Simulation summary

At the DFT (r2SCAN) level, an O atom (bonded to 1 Ga and 2 Zn; 3.32 Å from the defect) at an O vacancy (charge +2; the missing O was bonded to 1 Ga and 3 Zn; nearest metals Ga at 2.1 Å, Zn at 2.2 Å, Zn at 2.3 Å, Zn at 2.4 Å and Zn at 3.7 Å) in amorphous Ga-Zn oxide (Ga:Zn = 1:1) (remark: not checked against measurements; a learned potential made the glass; without the cell's charged background, about 0.2 eV higher per unit of positive charge; with the core hole its sign may differ) shows a ΔEB(O 1s, initial state) with respect to the pristine-film O average of -0.36 eV and a change in the atom's initial-state O 1s binding energy on introducing the defect of 0.34 eV.

According to DFT (r2SCAN), an O atom (bonded to 4 In; 3.48 Å from the defect) at interstitial H (charge -1; as a hydroxyl; nearest metals In at 2.5 Å, In at 2.7 Å, In at 2.9 Å, In at 2.9 Å and In at 3.1 Å) in In2O3 (amorphous) (remark: not checked against measurements; a learned potential made the glass; the structure isn't a minimum in HSE06; it may ionize in a larger cell; metals trap two of the electrons, and in HSE06 such forms are almost never as stable as charge +1; without the cell's charged background, about 0.2 eV higher per unit of positive charge; with the core hole its sign may differ) has a ΔEB(O 1s, initial state) with respect to the pristine-film O average of -0.60 eV and a change in the atom's initial-state O 1s binding energy on introducing the defect of -0.50 eV.